First-principles data

Task: estimate the r²SCAN+rVV10 result for InGa2AlSb4 (space group R3m).
Answer: calculated E_g 0.23 eV

Task: estimate the GGA-PBEsol result for a (110) film of HgS (about 12 Å thick, with Se for the outermost S).
Answer: calculated E_g 0.28 eV

Q: What does GGA-PBEsol give for the (001) surface of monoclinic InGaO3 (space group C2/m) (5.9 Å film)?
A: The calculated E_g is 0.78 eV.
Experiment gives bulk InGaO3 (β-Ga2O3 type, C2/m) a band gap of 3.3 eV (approximate).

Task: estimate the LDA result for the (11-20) surface of ZnAl3C3 (space group R3m) (5.1 Å film).
Answer: calculated E_g 0.00 eV